DFT results

At the HSE06 level, HfPtNiAl intermetallic in F-43m (remark: doubtful: it includes the strain energy of another functional's geometry) shows a formation energy from the elements of -0.92 eV/atom.

At the r2SCAN level, ordered Cs0.5K0.5S in Imm2 shows a formation energy from the elements of -1.09 eV/atom.

At the r2SCAN level, Mg2WO5 in Cmcm shows a formation energy from the elements of -2.66 eV/atom.

At the HSE06 level, Ag2ZnSiS2TeSe in Cm shows a formation energy from the elements of -0.45 eV/atom.

At the r2SCAN level, CdZr3N (cadmium zirconium nitride) in Pmmm shows a formation energy from the elements of -0.88 eV/atom.

According to r2SCAN, NaTlCdSe2 (sodium thallium cadmium selenide) in C2/m has a formation energy from the elements of -0.82 eV/atom.

At the optB88-vdW level, K3Nb2BiO9 (potassium niobium bismuth oxide) in P-3m1 shows a formation energy from the elements of -2.42 eV/atom.

According to HSE06, SrHfN2 (strontium hafnium nitride) in P4/nmm has a formation energy from the elements of -1.44 eV/atom.

According to MACE-MPA-0 (machine-learned potential), NbCo2Ni intermetallic in P4/mmm has a formation energy from the elements of -0.20 eV/atom.

According to PBEsol, NbMoAs2 (niobium molybdenum arsenide) in Imm2 has a formation energy from the elements of -0.51 eV/atom.

At the r2SCAN level, KYS2 in P-3m1 shows a formation energy from the elements of -2.16 eV/atom.

According to PET-MAD-S 1.6 (machine-learned potential), ordered Cd0.2Zn0.8Se0.2Te0.8 in R3m has a formation energy from the elements of -0.61 eV/atom.